We ran r²SCAN on HSE06 geometries on the B_Al-Ge_Al complex in wurtzite aluminium nitride (charge 0, spin 1/2, about C1 symmetry, nucleus: N with 3 Al at 1.88 to 1.90 Å and 1 Ge at 1.95 Å, 1.95 Å from the atom with the most spin) (remark: this charge is never the stable one) and found that its ¹⁴N nuclear quadrupole coupling constant is 1.58 MHz and its atomic spin population (Voronoi partitioning) is 0.067 electrons.